PET-OMat-S (machine-learned potential) gives Sn2NiSrGe [I4mm] a lowest ω_opt(Γ) (< 0 if imaginary) of 78.33 cm^-1.
MACE-MPA-0 (machine-learned potential) predicts that Hf4CrN4 [I4/m] has a lowest ω_opt(Γ) (< 0 if imaginary) of 98.23 cm^-1.
PET-MAD-S 1.6 (machine-learned potential) predicts that Zn2Hg4Se5Te [P3m1] has a lowest ω_opt(Γ) (< 0 if imaginary) of 17.80 cm^-1.
MACE-MPA-0+D3(BJ) (machine-learned potential) predicts that Al4Ga2P3As3 [Pm] has a lowest ω_opt(Γ) (< 0 if imaginary) of 67.71 cm^-1.